Simulation summary

We ran r2SCAN on P on O's site in monoclinic HfO2 (P21/c) (charge -1, on the O site with 3 Hf at 2.04 to 2.14 Å) (remark: such values missed their lab check, which had only other elements; the frozen core may make Hf's shifts 10 to 20% too large) and found that its hafnium 4f initial-state core-level shift (CLS) in binding energy with respect to the pristine crystal, for the one atom with the lower value among 2 inequivalent types 2.4 Å from the center of the defect is -0.59 eV, its initial-state Hf 4f core-level shift (CLS, binding-energy scale) from pristine bulk for one atom in the shell 2.4 Å from the defect center, higher in value of the shell's 2 site classes is -0.52 eV, its initial-state Hf 4f core-level binding energy shift relative to the pristine crystal for an atom 2.6 Å from the defect center is -0.27 eV, its initial-state Hf 4f core-level binding energy shift relative to the pristine crystal for an atom 2.9 Å from the defect center is -0.18 eV and its initial-state Hf 4f core-level binding energy shift relative to the pristine crystal for an atom 3.1 Å from the defect center is -0.14 eV.